According to DFT-r2SCAN, ScHfRhGa (P4mm) has a Sc 3d electron count per atom (filled states) of 1.8, a centre of gravity of the occupied Sc 3d states with respect to the Fermi energy of -2.38 eV, a Hf 5d electron count per atom (filled states) of 3.0, a centre of gravity of the occupied Hf 5d states with respect to the Fermi energy of -2.90 eV, a Rh 4d electron count per atom (filled states) of 8.3 and a centre of gravity of the occupied Rh 4d states with respect to the Fermi energy of -3.16 eV.

According to r2SCAN+U, Li4FeSnO6 (C2) has a ΔH_f of -2.0 eV atom⁻¹.

At the r2SCAN+rVV10 level, Tl3Np2VSe6 (C2/m) shows a Np atomic magnetic moment μ(Np) of 3.52 μ_B and a V atomic magnetic moment μ(V) of 2.38 μ_B.

According to r2SCAN+U shifted to the HSE06 gap, erbium orthochromite (Pnma, orthorhombic) has a static index of refraction (electronic only) of 2.09, a high-frequency dielectric constant of 4.37, a n(589 nm) of 2.13, a Δn(λ → ∞) of 0.038, a Δn at 589 nm of 0.041 and an Abbe value of 38.

According to r2SCAN+rVV10, Sr3US7 (Imm2) has a closest S–S contact distance of 2.09 Å, a shortest U–S distance of 2.72 Å and a shortest Sr–S distance of 3.02 Å.

According to r2SCAN+rVV10, C18H20CuN6O10 (P-1, triclinic) has an effective mass of holes in a direction inclined at 5° to [110] of 12 m_e and an effective mass of holes in a direction inclined at 18° to [1−10] of 20 m_e.

At the r2SCAN+U level, Sr2CoGaO5 (Cmc21) shows an average electron effective mass of 25.00 m_e.

At the DFT-r2SCAN level, NbCoNaS3 (P2_1/m, monoclinic) shows an electric field gradient V_zz at Na of 0.62 ×10²¹ V/m², a quadrupole asymmetry parameter for sodium of 0.36, an absolute value of eQV_zz/h at the sodium nucleus of 1.56 MHz, a Na NQR frequency ν_NQR (highest line) of 0.797 MHz, an electric field gradient V_zz at Co of 4.27 ×10²¹ V/m² and a quadrupole asymmetry parameter for cobalt of 0.55.